DFT results

Within r2SCAN with spin–orbit coupling + Boltzmann transport with a constant mean free path, LaNi (space group Cmcm) (r2SCAN structure, axes a < c < b) (remark: not checked against measurements) is found to have a transverse orbital magnetoresistance Δρ/ρ (averaged over three axes, with field times mean free path at 100 T nm) of 1.5 %, a transverse orbital magnetoresistance Δρ/ρ (averaged over three axes, with field times mean free path at 1000 T nm) of 32 %, a longitudinal orbital magnetoresistance Δρ/ρ (averaged over three axes, with field times mean free path at 100 T nm) of 0.79 % and a longitudinal orbital magnetoresistance Δρ/ρ (averaged over three axes, with field times mean free path at 1000 T nm) of 17 %.
Within r2SCAN + Boltzmann transport with a constant mean free path, C1 Ga1 Sc3 (space group Pm-3m, No. 221) (at the r2SCAN equilibrium geometry) (remark: not checked against measurements; its Fermi surface is small, so slight doping could change this greatly) is found to have a transverse orbital magnetoresistance Δρ/ρ (averaged over three axes, with field times mean free path at 100 T nm) of 5.7 %, a transverse orbital magnetoresistance Δρ/ρ (averaged over three axes, with field times mean free path at 1000 T nm) of 200 %, a longitudinal orbital magnetoresistance Δρ/ρ (averaged over three axes, with field times mean free path at 100 T nm) of 1.4 % and a longitudinal orbital magnetoresistance Δρ/ρ (averaged over three axes, with field times mean free path at 1000 T nm) of 12 %.
Within PBEsol + Boltzmann transport with a constant mean free path, ZrTiAs (space group I4/mmm) (r2SCAN structure) (remark: not checked against measurements) is found to have a transverse orbital magnetoresistance Δρ/ρ (averaged over three axes, with field times mean free path at 100 T nm) of 3.0 %, a transverse orbital magnetoresistance Δρ/ρ (averaged over three axes, with field times mean free path at 1000 T nm) of 70 %, a longitudinal orbital magnetoresistance Δρ/ρ (averaged over three axes, with field times mean free path at 100 T nm) of 1.4 % and a longitudinal orbital magnetoresistance Δρ/ρ (averaged over three axes, with field times mean free path at 1000 T nm) of 26 %.
Ca2 Ga1 Pd2 (space group C2/c, No. 15) (crystal structure from r²SCAN, cell edges b, c, a in order of increasing length) was studied in r2SCAN with spin–orbit coupling + Boltzmann transport with a constant mean free path (remark: not checked against measurements), where its transverse orbital magnetoresistance Δρ/ρ (averaged over three axes, with field times mean free path at 100 T nm) equals 2.5 %, its transverse orbital magnetoresistance Δρ/ρ (averaged over three axes, with field times mean free path at 1000 T nm) equals 50 %, its longitudinal orbital magnetoresistance Δρ/ρ (averaged over three axes, with field times mean free path at 100 T nm) equals 1.2 % and its longitudinal orbital magnetoresistance Δρ/ρ (averaged over three axes, with field times mean free path at 1000 T nm) equals 25 %.
Within PBEsol + Boltzmann transport with a constant mean free path, Cu1 Ge1 Zr1 (space group Pnma, No. 62) (r2SCAN cell and atomic positions, with c > a > b) (remark: not checked against measurements) is found to have a transverse orbital magnetoresistance Δρ/ρ (averaged over three axes, with field times mean free path at 100 T nm) of 1.7 %, a transverse orbital magnetoresistance Δρ/ρ (averaged over three axes, with field times mean free path at 1000 T nm) of 45 %, a longitudinal orbital magnetoresistance Δρ/ρ (averaged over three axes, with field times mean free path at 100 T nm) of 1.1 % and a longitudinal orbital magnetoresistance Δρ/ρ (averaged over three axes, with field times mean free path at 1000 T nm) of 26 %.
Within r2SCAN with spin–orbit coupling + Boltzmann transport with a constant mean free path, CsCl-type LuHg (space group Pm-3m, No. 221) (at the r2SCAN equilibrium geometry) (remark: not checked against measurements) is found to have a transverse orbital magnetoresistance Δρ/ρ (averaged over three axes, with field times mean free path at 100 T nm) of 0.65 %, a transverse orbital magnetoresistance Δρ/ρ (averaged over three axes, with field times mean free path at 1000 T nm) of 22 %, a longitudinal orbital magnetoresistance Δρ/ρ (averaged over three axes, with field times mean free path at 100 T nm) of 0.15 % and a longitudinal orbital magnetoresistance Δρ/ρ (averaged over three axes, with field times mean free path at 1000 T nm) of 3.7 %.
RhSn (space group P213) (r2SCAN structure) was studied in LAK + Boltzmann transport with a constant mean free path (remark: not checked against measurements), where its transverse orbital magnetoresistance Δρ/ρ (averaged over three axes, with field times mean free path at 100 T nm) equals 2.3 %, its transverse orbital magnetoresistance Δρ/ρ (averaged over three axes, with field times mean free path at 1000 T nm) equals 110 %, its longitudinal orbital magnetoresistance Δρ/ρ (averaged over three axes, with field times mean free path at 100 T nm) equals 0.51 % and its longitudinal orbital magnetoresistance Δρ/ρ (averaged over three axes, with field times mean free path at 1000 T nm) equals 11 %.
Within r2SCAN with spin–orbit coupling + Boltzmann transport with a constant mean free path, Cs4Au7Sn2 (space group R-3m) (r2SCAN structure) (remark: not checked against measurements) is found to have a transverse orbital magnetoresistance Δρ/ρ (averaged over three axes, with field times mean free path at 100 T nm) of 1.0 %, a transverse orbital magnetoresistance Δρ/ρ (averaged over three axes, with field times mean free path at 1000 T nm) of 32 %, a longitudinal orbital magnetoresistance Δρ/ρ (averaged over three axes, with field times mean free path at 100 T nm) of 0.79 % and a longitudinal orbital magnetoresistance Δρ/ρ (averaged over three axes, with field times mean free path at 1000 T nm) of 27 %.